Computed values

## fcc Ir Σ7(321)[1̄11] symmetric tilt GB with H solute, interstitially segregated, 3.62 solute atoms per square nanometre
DFT (r2SCAN) results
min. H-Ir interatomic distance, d_min: 1.72 angstrom
hydrogen solute charge by Bader partitioning: -0.08 e
grain boundary expansion relative to the clean boundary, measured along the boundary normal: 0.13 angstrom